fluorite-type cobalt disilicide | vdW-DF-cx | formation energy: -0.5 eV per atom [lab value: formation enthalpy -24.6 kcal/mol, or -0.356 eV/atom (298 K)]
LBO (lithium triborate) | BEEF-vdW | formation energy: -2.4 eV per atom [lab value: formation enthalpy -2.69 eV/atom (orthorhombic, 298 K)]
HgF (mercurous fluoride) [I4/mmm] | r2SCAN+D4 | formation energy: -1.4 eV per atom [lab value: formation enthalpy -485.3 kJ/mol for Hg2F2, or -1.257 eV/atom (tetragonal, 298 K)]
CeRhIn5 [P4/mmm] | AM05 | formation energy: -0.5 eV per atom